Computed values

[DFT (PBEsol)] Ga3 La2 Pt4 Si1 [P-4m2, no. 115]: D(E) averaged from about 0.4 eV below to about 0.4 eV above EF = 0.564 states/eV per atom
[LAK] Ge5 Sn3 [Cm, no. 8], Al atom occupying a Sn lattice site (site 3 of 3), 1 in 12: D(E) averaged from about 0.4 eV below to about 0.4 eV above EF = 0.115 states/eV per atom
[DFT-LDA] BaMg6AgAu3 [Amm2]: D(E) averaged from about 0.4 eV below to about 0.4 eV above EF = 0.491 states/eV per atom
[HSE12s] La2AuZn4Al3 [P-4m2]: D(E) averaged from about 0.4 eV below to about 0.4 eV above EF = 0.400 states/eV per atom
[DFT (PBEsol)] Al5 Ba1 Pd2 [Immm, no. 71], neutral Ba vacancy defect, 32-atom cell: D(E) averaged from about 0.4 eV below to about 0.4 eV above EF = 0.383 states/eV per atom
[DFT (r2SCAN)] Ag4 Ba2 Bi3 Sb1 [C222, no. 21], Ge atom occupying a Bi lattice site (5-fold site), 1 in 9: D(E) averaged from about 0.4 eV below to about 0.4 eV above EF = 0.363 states/eV per atom
[WC] Pt2 Sn3 [P6₃/mmc, no. 194], Ru atom occupying a Sn lattice site (10-fold site), 5.56% Ru: D(E) averaged from about 0.4 eV below to about 0.4 eV above EF = 0.440 states/eV per atom
[DFT (PBEsol)] Au1 Hf4 Zn3 [Pmm2, no. 25], Zr atom occupying a Hf lattice site (next to 2 Au, 6 Hf and 5 Zn), 1 in 16: D(E) averaged from about 0.4 eV below to about 0.4 eV above EF = 0.880 states/eV per atom